First-principles data

BaNbP₂ in #166 / HSE06 hybrid DFT / calculated band gap: 0.00 eV
Fr₂PdF₅ in #123, (001)-plane biaxial strain: -1% / PET-MAD-S 1.6 (machine-learned potential) / volume: 21.6 Å³/atom
Sr5N2Se2 in C2/m, at 2 GPa / HSE06 hybrid DFT / calculated band gap: 1.60 eV
Ni2SSe2 in R-3m, at 3 GPa / PBEsol+DMFT / largest lasting moment of a d shell in the paramagnet: 0.153 μB / largest instantaneous moment of a d shell: 1.088 μB / mass enhancement of the quasiparticles: 1.299
In₂Ru in #123 / r2SCAN meta-GGA / density of states within about 0.4 eV of the Fermi level: 0.454 states/eV per atom
InAlTeS2 in Cm / r2SCAN+D3(BJ) / calculated smallest direct gap: 1.085 eV
Sn₃S₄Te₂ in #156, in the Mo₃S₄Te₂ lattice / rev-vdW-DF2 / density of states within about 0.2 eV of the Fermi level: 0.418 states/eV per atom
MnSe in P-3m1, +1% biaxial strain in the (0001) plane / r2SCAN meta-GGA / net moment: 0.00 μB/atom
BaZnO₂ in #152, uniaxial [0001] strain of +2%, laterally clamped / WC / hole mass (harmonic mean over directions): 2.120 m_e
Li2FeGaF7 in Imma / PBE+U / largest spin moment on one atom: 3.780 μB
SrBa₂YTe₄ in #10 / HSE06 hybrid DFT / energy of formation: -1.86 eV/atom
Ta3W13 in Amm2 / r2SCAN meta-GGA / longest distance from W to its first shell of neighbours: 2.788 Å